DFT results

HSE06 predicts that F on O's site next to a vacancy of Si in ZrSiO4 in I41/amd (charge 0, spin 1/2, about Cs symmetry, nucleus: F with 2 Zr at 2.04 to 2.24 Å, part of the defect, 2.65 Å from the atom with the most spin) (remark: in a test radical the isotropic part was over 25% off the all-electron value) has a ¹⁹F isotropic hfc constant of -7.36 MHz and a ¹⁹F dipolar hyperfine coupling T (A∥ = A_iso + 2T) of 2.16 MHz.